Simulation summary

| compound | symmetry | system | method | remark | result |
|---|---|---|---|---|---|
| monoclinic hafnium zirconium cobalt phosphide HfZrCoP | Pm | - | TPSS | - | N(E) within ~0.2 eV of EF 0.773 states/eV per atom |
| chromium tantalum selenide CrTaSe₄ | - | 2D slab | optB88-vdW | - | N(E) within ~0.2 eV of EF 0.347 states/eV per atom; spin polarisation of the electronic states near the Fermi level 6.40 %; largest local magnetic moment (spin contribution) 2.521 μ_B |
| TiTa3NbC5 | R3m | +2.25% biaxial strain in the (10-10) plane | DFT-PBEsol | - | N(E) within ~0.2 eV of EF 0.321 states/eV per atom |
| trigonal zirconium titanium carbide Zr₃Ti₃C₄ | P3m1 | - | DFT (r2SCAN) | doubtful | N(E) within ~0.2 eV of EF 0.237 states/eV per atom |
| hexagonal barium copper selenide Ba₂CuSe₃ | P6̄ | - | DFT-PBE | - | N(E) within ~0.2 eV of EF 0.798 states/eV per atom; spin polarisation of the electronic states near the Fermi level -20.09 %; largest local magnetic moment (spin contribution) 0.242 μ_B |
| monoclinic PtNiGeSi | Pm | - | DFT-PBEsol | - | N(E) within ~0.2 eV of EF 0.254 states/eV per atom |
| orthorhombic platinum palladium silicide PtPdSi₂ | Pmc2₁ | - | DFT-PBE | - | N(E) within ~0.2 eV of EF 0.240 states/eV per atom |
| tetragonal zirconium hafnium nitride ZrHfN₂ | P4/mmm | - | DFT-PBEsol | - | N(E) within ~0.2 eV of EF 0.318 states/eV per atom; ⟨vF⟩ 9.893 10⁵ m/s |
| LuYZrTa | Pmm2 | -2.25% biaxial strain in the (001) plane | optB88-vdW | - | N(E) within ~0.2 eV of EF 1.091 states/eV per atom; ⟨vF⟩ 2.477 10⁵ m/s; E_strained − E_unstrained 11.44 meV per atom; average in-plane stress (tensile positive) -3.175 GPa |
| orthorhombic lanthanum tungsten molybdenum nitride La₂WMoN₆ | Pmm2 | under uniaxial strain of +2.4% in the [010] direction | r2SCAN+rVV10 | - | N(E) within ~0.2 eV of EF 0.086 states/eV per atom; E_strained − E_unstrained 4.968 meV per atom; axial stress under uniaxial loading (tensile positive) 5.329 GPa |
| tetragonal nickel silicide NiSi₂ | I4/mcm | - | DFT-PBEsol | - | N(E) within ~0.2 eV of EF 0.301 states/eV per atom |
| B1 YSe | - | -2.4% isotropic strain within the (001) plane | WC | - | N(E) within ~0.2 eV of EF 0.484 states/eV per atom; ⟨vF⟩ 8.417 10⁵ m/s |
| orthorhombic intermetallic NiCdIn₈ | C222 | - | revPBE | - | N(E) within ~0.2 eV of EF 0.455 states/eV per atom |
| hexagonal molybdenum nitride MoN | P6̄2m | - | DFT-PBE | - | N(E) within ~0.2 eV of EF 0.814 states/eV per atom |
| rhombohedral Sn₂AsI | R3̄m | - | vdW-DF-cx | doubtful | N(E) within ~0.2 eV of EF 0.122 states/eV per atom |
| hexagonal Mn₃Ni₃SbP₂ | P6̄ | +2.4% isotropic strain within the (0001) plane | DFT-PBE | - | N(E) within ~0.2 eV of EF 0.754 states/eV per atom; spin polarisation of the electronic states near the Fermi level -51.24 %; largest local magnetic moment (spin contribution) 2.403 μ_B; E_strained − E_unstrained 9.063 meV per atom; average in-plane stress (tensile positive) 4.397 GPa |